{"formula": "yttrium niobium oxide (YNbO₄)", "sg": "P2/c, monoclinic", "case": "Pb incorporated on the Y sublattice (Pb_{Y}), 1 in 4", "xc": "DFT (PBEsol)", "a-axis length [Å]": 5.118, "b-axis lattice constant [Å]": 5.468, "unit-cell edge length c [Å]": 5.285, "⟨d⟩ from the doped site to its 8 NNs [Å]": 2.417, "per-atom volume change ΔV/V_0 [%]": 2.026}